Computed values

compound & system & method & remark & ²H quadrupole coupling C_Q (eQV_zz/h) [MHz] & electric field gradient asymmetry parameter \\
\hline
amorphous InGaZnO4 cooled from the melt at 3 K/ps & H atom (neighbours Zn at 1.56 Å (which has 3 O); nearest O at 2.57 and 2.69 Å) at an O vacancy holding one H (charge -1; as H on metal; the missing O was bonded to 1 In, 1 Ga and 1 Zn; nearest metals Ga at 1.6 Å, In at 1.9 Å, Zn at 1.9 Å, Ga at 3.2 Å and In at 3.5 Å) & HSE06 on r2SCAN geometries & such values missed their lab check, which had only other elements; a learned potential made the glass; metals trap two of the electrons, and in HSE06 such forms are almost never as stable as charge +1; includes a lasting rearrangement of the glass & 0.062 & 0.09 \\